Simulation summary

formula & space group & case & method & remark & result \\
\hline
hexagonal hafnium diboride & - & - & G0W0 from r2SCAN & a lower bound & lifetime of holes at 2 eV by G0W0 32.9 fs; inelastic mean free path of holes at 2 eV by G0W0 26.0 nm \\
OsB & P-6m2 & no spin & r²SCAN & - & density 16.18 g/cm³; cohesive energy 7.36 eV/atom; states at Fermi level 0.237 per eV per atom \\
As$_2$Cu$_4$Mg & P4$_2$/mnm & - & r²SCAN & - & volume 14.8 Å³/atom \\
N$_3$PdTi$_4$ & P6$_3$/mmc & - & r²SCAN & - & density 6.36 g/cm³; cohesive energy 6.25 eV/atom; states at Fermi level 0.602 per eV per atom \\
LaSeTeTl & F-43m & - & r2SCAN+rVV10 & - & energy of formation -1.48 eV/atom \\
LaVSb3 & Pbcm & - & r2SCAN+rVV10 & - & largest atomic moment 2.05 μB; magnetisation 0.00 T; size of the spin polarisation at Fermi level 0.00 %; lead of parallel spins over the best other order -72 meV per magnetic atom \\
ordered Mg$_{0.2}$Zn$_{0.8}$O & P3m1 & - & r²SCAN & - & net moment 0.00 μB/atom \\
indium vanadate-III & - & - & r2SCAN+U & - & shear modulus 45 GPa; Young's modulus 115 GPa \\
Cu$_2$GeO$_3$ & Cmc2$_1$ & temperature: 600, bands: hse06, carriers: holes, doping: 19 & AMSET without the carriers' screening of phonons (r2SCAN's bands fitted to HSE06's, with spin-orbit coupling) & - & mobility of holes at 600 K by AMSET 2 cm²/(V s); mobility of holes at 600 K by AMSET along the second-best axis 2 cm²/(V s); share of polar phonons in the pure crystal's scattering of holes at 600 K 96 %; rate at which polar phonons scatter holes in the pure crystal at 600 K 436.5 per ps; mobility with 10¹⁹ holes per cm³ at 600 K by AMSET 2 cm²/(V s); conductivity with 10¹⁹ holes per cm³ at 600 K by AMSET 3 S/cm \\
AgMgNaPdSb$_2$ & Pmm2 & - & r2SCAN+rVV10 & - & net moment 0.00 μB/atom \\
Mg$_3$N$_3$OW & Pm-3m & - & r²SCAN & - & width of the clear window above the lowest plasmon 0.47 eV; width of the hyperbolic range of photon energy 0.00 eV; chroma C* 27; lightness L* 39; redness a* -8; yellowness b* -25 \\
3R-CuO$_2$Rh & - & temperature: 600, bands: hse06, carriers: holes, doping: 19 & phonons at Γ and the response to a field (r2SCAN+U) & - & static permittivity, as AMSET was given it 10.3; polar phonon's effective energy 79 meV \\
cubic antiperovskite rubidium auride oxide & - & - & r²SCAN & - & net moment 0.00 μB/atom \\
NiAs-type magnesium sulfide(20-23) surface & - & - & r²SCAN & - & surface energy 0.80 J/m2 \\
AlB$_6$LiY(211) surface & Pmma & - & r²SCAN & - & surface energy 1.92 J/m2 \\
ScMoC2 & R-3m & - & r²SCAN & - & density 6.17 g/cm³; energy above competing phases 17 meV/atom; cohesive energy 6.67 eV/atom; states at Fermi level 0.43 per eV per atom \\